Simulation summary

formula, symmetry, theory, result
YCoGa3, "Pm-3m, no. 221", r²SCAN, absorption of a small sphere in water (400 to 700 nm) 10 μm²/μm³; absorption of a small sphere in water (700 to 1350 nm) 4.4 μm²/μm³
CuBeGaSe3, "Cm, no. 8", r²SCAN, shear modulus 38.2 GPa; Young's modulus 97.4 GPa; Poisson ratio 0.28; density 5.20 g/cm³; hydrostatic bulk modulus 72.4 GPa; universal anisotropy index 0.62
"Eu3S4 (europium(II,III) sulfide)", "I-43d, no. 220", r²SCAN, unscreened plasma energy of free electrons 1.05 eV; lowest plasmon 16.48 eV; sunlight absorbed by an opaque piece 78 %; daylight through a 10 nm film 89 %; mean interband ε2 from 800 to 2500 nm 5.8
TaFeSi2, "Immm, no. 71", r²SCAN, states at Fermi level with spin-orbit coupling 0.37 per eV per atom; cohesive energy with spin-orbit coupling 5.78 eV/atom
Ce3AlVS7, P63, r²SCAN, "electrons per atom (filled shells, S 3p) 4.7; band centre from the valence band top (filled shells, S 3p) -3.33 eV"
C12H9ClN2O4S, "Cc, no. 9", r2SCAN+rVV10, field gradient Vzz (S) 3.26 ×10²¹ V/m²; field gradient's asymmetry (S) 0.20; quadrupole coupling size (S) 5.46 MHz; highest NQR line (S) 2.75 MHz; field gradient Vzz (Cl) 35.1 ×10²¹ V/m²; field gradient's asymmetry (Cl) 0.10
Ba4Zn6F19, "I23, no. 197", r²SCAN, volume 14.6 Å³/atom
mawsonite (Cu6Fe2SnS8), -, r²SCAN, bulk modulus 76 GPa
HfAuAl, "P-62m, no. 189", r²SCAN, nearest neighbours (Au–Al) 2.59 Å; nearest neighbours (Hf–Au) 2.84 Å
SrAg2Zn4, "I4/mmm, no. 139", r²SCAN, reflectance (450 nm) 60 %; reflectance (550 nm) 53 %; reflectance (633 nm) 57 %; reflectance (650 nm) 60 %
CuMnAm2O6, "P21/c, no. 14", r2SCAN+U, formation energy -2.43 eV/atom
BaCuRuF7, Cc, r²SCAN, effective density of valence states at 300 K 1.4e+21 per cm³; distance to the next valence band of its spin 0.00 eV; distance to the valence top of the other spin 0.41 eV